Computed values

GGA-PBEsol gives InGaAl2N4 in Cm (remark: without LO-TO splitting) a top zone-centre optical mode of 718 cm⁻¹.
DFT-LDA gives L10 platinum manganese a net magnetic moment μ of 0.00 Bohr magnetons per atom.
GGA-PBE predicts that a free-standing 2D crystal of Pb3GeSSe7 (on the lattice of Sn3GeSSe7) has a DOS within ~0.2 eV of EF of 0.339 states/eV per atom.
GGA-PBE predicts that Al5Cu2Ni3 in No. 123 (-1.5% uniaxial strain along [110]) (remark: doubtful: the k-mesh, or the interpolation on it, may be too coarse) has a DOS within ~0.2 eV of EF of 0.275 states/eV per atom.